First-principles data

MgZnO2 [R3m], +2% biaxial strain in the (0001) plane by PET-OMat-S+D3(BJ) (machine-learned potential) → cell volume per atom 12.3 Å³/atom
CuAu-ordered Ga2SbAs [P-4m2], +1.5% biaxial strain in the (100) plane by r²SCAN (remark: doubtful: the gap is so narrow that the bands may be crossed or inverted) → computed energy band gap 0.03 eV [observed: unstrained GaAs0.5Sb0.5 (alloy, F-43m): band gap 0.81 eV]